DFT results

CdZnCl4 (C2/m), sheet, 1 layer by PBE+D3(BJ) → cleaving energy 0.20 J m-2
Ba2SnTiO6 (P4/mmm, tetragonal) by DFT-PBEsol → computed bandgap energy 2.38 eV
Sc2AlGaSiO8 (Cm, monoclinic) by DFT-PBEsol → average nearest-neighbor distance around Ga (CN = 6) 2.000 Å, average nearest-neighbor distance around Al (CN = 6) 1.944 Å
SiSSe (P3m1, trigonal), substitutional Al impurity at the Si site (Al_Si), 1 out of 9 by PBEsol+D3(BJ) (remark: doubtful: the moment doesn't fit the electron count, so bands are partly filled on this k-mesh) → total magnetic moment per cell 0.751 μB, highest spin moment of any atom 0.055 μB
ordered GaSe0.75S0.25 (Cm, monoclinic) by GLLB-SC → computed bandgap energy 2.01 eV
CdTeMoO6 (P-42_1m, tetragonal), two-dimensional structure, 2 ML by rev-vdW-DF2 (remark: doubtful: the result may have an error that comes from the set-up or the analysis) → average electron effective mass 1.44 m_e
Cd3SeS2 (Cmc21), (110) surface, 18.8 Å film by HSE06@PBE → electron affinity 4.39 eV
TiVO4 (Cmmm), (010) surface, 9.9 Å film by DFT-PBE → surface energy γ 0.37 J m-2
Ni2In3 (P-3m1, trigonal), (10-10) surface, 7.5 Å thin film by DFT (r2SCAN) → density of states within about 0.2 eV of the Fermi energy 0.443 states/eV per atom
ZrSi2O6 (C222, orthorhombic) by rigid-ion Morse (force field) → average volume per atom 17.7 Å³/atom
Y3NbO7 (Cmcm, orthorhombic) by DFT-PBE → hole conductivity effective mass (directional harmonic mean) 2.042 m_e
WZrSi2 (Pmc2_1, orthorhombic), (010) surface, 15.0 Å thin film by SevenNet-0 (machine-learned potential) → surface energy γ 2.15 J m-2
TaWS3Se (P3m1), neutral W-on-Ta antisite, 24-atom cell, from the pure elements by r2SCAN+D3(BJ) → formation energy 0.81 eV
Hg6ZnSeTe6 (R3m, rhombohedral), substitutional P impurity at the Te site (P_Te) (site 3 of 6), P doping level: 16.7% by PBE+U (remark: doubtful) → total magnetic moment per cell 0.001 μB, highest spin moment of any atom 0.000 μB
Mg2AsI (P3m1, trigonal), substitutional Te impurity at the I site (Te_I), -0.75% biaxial strain in the (0001) plane (indexed on the ordered cell), 11.1% Te doping by DFT-PBEsol → lattice constant a 4.390 Å, cell parameter along the c axis 7.423 Å, average bond length at the dopant site (3 nearest neighbors) 2.769 Å, change in average atomic volume 0.133 %
rutile SnO2 (P4_2/mnm, tetragonal), (100) surface, 4.8 Å thin film by DFT-PBEsol → surface energy γ 1.29 J m-2